Formula & Symmetry & System & Functional & Result & experiment \\
\hline
ScGe$_{2}$SbTe$_{5}$ & #156 & -0.75% biaxial strain in the (0001) plane & r2SCAN & hole effective mass (harmonic mean over directions) 0.081 m0 & - \\
Cu2GaAlO4 & P-3m1 & - & PBEsol & stiffness matrix element C33 539.1 GPa; stiffness matrix element C44 33.55 GPa & - \\
In$_{8}$Se$_{7}$S & #156 & +1.5% shear strain between [11-20] and [0001] & PBE+D3(BJ) & average nearest-neighbor distance 2.645 Å; shortest bond length from S to its first coordination sphere 2.568 Å; maximum first-shell bond length around sulfur 2.569 Å & - \\
NbO$_{2}$ (niobium dioxide) & #205 & - & r2SCAN & calculated density 6.430 g/cm^3; average nearest-neighbor distance 2.065 Å; a-axis length 5.053 Å; ⟨d$_{NN}$⟩ (Nb site, 6-fold coordination) 2.065 Å & NbO2 (tetragonal, I41/a): density = 5.9 g/cm³ (theoretical density) \\